Formula & Symmetry & Case & Functional & Remark & N(E$_F$) [states/(eV atom)] \\
\hline
cubic CoAl & Pm-3m, No. 221 & randomly located aluminum vacancy defects (V_Al), 2.8 per 100 lattice sites, i.e. 6% of the Al sublattice, ferromagnetic initialization & DFT-PBEsol & - & 0.28 \\
TiSi2 & Fddd & randomly placed F atoms on Si sites, 6.2 per 100 lattice sites, or 9% of the Si sites & r2SCAN on PBEsol geometries & many defects may have changed form on relaxing & 0.41 \\